Crystal  Case  Theory  Remark  Result
surface reaction SiHN(C(CH3)(NCH3))(CH3)(ads) → Me-amd(ads) + SiH(ads) on IrSi(011) (Si termination, b < a < c)  Me-amd: N,N'-dimethylacetamidinate  optB88-vdW//rev-vdW-DF2  not checked against measurements  surface reaction energy ΔE, each adsorbate in its own cell 0.44 eV
Si(111):H with one H on every top-layer Si atom, after uptake of 2.6 HCl per nm²  1.15 nm² cell  r2SCAN+rVV10  a rebuilt layer, which a real surface needn't reach  pre-modification mean Bader charge, lifted surface Si bonded to 3 added Cl 0.67 e; mean Bader charge after the modification, lifted surface Si bonded to 3 Cl of the added atoms 1.86 e
hexagonal wurtzite Zn0.67Mg0.33O(0001) slab between the N-terminated (111) surfaces of two NbN electrodes shorted together  8 cation planes thick, ordered alloy with zigzag chains of the rarer cation, rock-salt NbN strained to fit the film, abrupt single-domain model  r2SCAN+rVV10  not checked against measurements; an electrode reconstructed; a band edge is near the Fermi level in r2SCAN+rVV10, so carriers may spill into the film  out-of-plane polarization change ΔP_z from the layered hexagonal phase to the film-center structure at zero field 83.1 μC/cm²; electric displacement field at the center of the film 83.5 μC/cm²
Yb-doped monoclinic HfO2 (P21/c) with Yb on 6.25% of cation sites and charge-compensating vacancies on 1.56% of O sites  stress-free, one quasi-random Hf30Yb2O63 cell  HSE  not checked against measurements  minimum pseudocubic lattice parameter 5.144 Å; intermediate pseudocubic lattice parameter 5.189 Å; largest of the three pseudocubic cell lengths 5.312 Å
protonolysis reaction SiBr4(g) + HI(g) → SiBr3I(g) + HBr(g)  -  transition-state theory with Eckart tunneling on ωB97M-V//ωB97X-D3(BJ)  this method missed its lab check on rates  log10(k_∞/k_coll) at 100 °C -29.0; log10(k_∞/k_coll) at 200 °C -23.5; log10(k_∞/k_coll) at 300 °C -20.0; log10(k_∞/k_coll) at 400 °C -17.4
oxidative attack by aqueous H2O2 on the Ge–H bond of the Ge model cluster Ge(GeH3)2F-H  3 further explicit waters, etchant at 1 mol/L, multistep oxidation  ωB97M-V/SMD//B3LYP-D4  this method missed its lab check; probably too high, as this functional overestimates saddles with a long O-O bond; ωB97M-V's barriers for Ge and SiGe are far above those from measured etch rates  activation free energy at 25 °C (largest rise from the reactants or any earlier minimum) 144.5 kJ/mol; per-bond log10 TST rate (rate in s⁻¹) for 1 M etchant at T = 25 °C -12.5; common logarithm of the per-bond second-order rate constant k_2 in L mol⁻¹ s⁻¹ (Eyring theory, 25 °C, infinite dilution) -12.5
reaction MoCp(CO)2(NO)* → MoCp(CO)(NO)* + CO* on Mo(110)  -  rev-vdW-DF2  this method missed its lab check; it probably has a faster way to split  activation barrier relative to the adsorbed reactant 0.55 eV; transition-state energy relative to the gas-phase reactant -5.59 eV
sapphire (Al2O3)  H in an interstitial position complexed with a Zn substitutional on Al, charge 0, atom: O with 3 Al at 1.82 to 1.88 Å and 1 Zn at 2.28 Å, 2.3 Å from the defect  PBEsol ΔSCF on r2SCAN geometries  such values missed their lab check  O 1s BE shift vs. pristine crystal -0.49 eV
CO bound to hydroxylated bixbyite-phase Y2O3(111), areal density of bridging OH 3.1/nm²  coverage 0.52 per nm², intact  r2SCAN+rVV10  not checked against measurements  adsorption energy E_ads (negative = exothermic) -0.43 eV
SiF-NH + HF/H3O⁺ reaction (aq, Si–N cleavage, corner site of the Si4(NH)6 cage model of silicon nitride, other corners bearing H)  3 further explicit waters, etchant at 1 mol/L, its parts already together, associative path  LC-ωPBE-D3(BJ)/SMD//B3LYP-D4  this method missed its lab check; the change with temperature is unreliable; ωB97M-V's Si-N barriers are far below those from measured etch rates  log10 of the Eyring rate constant per bond (s⁻¹) at 80 °C and 1 M preassociated etchant 10.8
cuprite Cu2O  Sn substitutional on Cu  r2SCAN with HSE06 band edges  spin-orbit coupling matters here, and is left out; the carriers probably lie mostly on the host's atoms  (+/0) charge transition level above the VBM 1.49 eV; (+/0) charge transition level below the CBM 0.54 eV
Si4O5N2 on Si(001)  Si dangling bond (backed by three Si, a model of the Pb1 centre) near the interface, 1.0 Å into the Si from interface 2, total charge 0, reaction: Si-H → bare Si + H on a nearby anion  r2SCAN + transition-state theory with a kT/h prefactor  one path at one site in one model; the same calculation in HSE06 missed its lab check  log₁₀ of the forward reaction rate (s⁻¹) including zero-point energy at 125 °C -10.9; log₁₀ of the forward reaction rate (s⁻¹) including zero-point energy at 400 °C -0.9